{"formula": "α-cristobalite SiO2(101) with 4.9 single silanols per nm²", "case": "band of the Si-O stretch of OH bonded to Si (mixed with the bend of OH bonded to Si; motion of the slab's own bonds; the lower in wavenumber of 2 such; one mode per cell) at the reacting site before the step O-HfCl3* + Me2NNH2 → O-HfCl2(NHNMe2)* + HCl (earlier: HfCl4 binds at O-H and loses Cl as HCl), 1.6 nm² cell", "xc": "r²SCAN+rVV10", "⟨d⟩ of the stretching bonds [Å]": 1.627, "Cartesian IFC between the bonded atoms in the bond direction [eV/Å²]": 26.7, "participation of the named motion in the band [%]": 48}